vysotskite (palladium monosulfide), -1.2% uniaxial deformation along [100]; hybrid DFT (HSE06); unit cell dimension c 6.635 angstrom; mass density 6.716 g/cm^3; avg. NN distance rNN 2.323 angstrom; shortest Pd nearest-neighbour distance 2.310 angstrom; maximum first-shell bond length around palladium 2.350 angstrom; mean transverse strain ε_trans 0.416 % [observed: unstrained PdS (P42/m): density 6.7 g/cm³ (300 K); unstrained PdS (tetragonal, P42/m): a = 6.429, c = 6.611 Å (single crystal, X-ray diffraction)]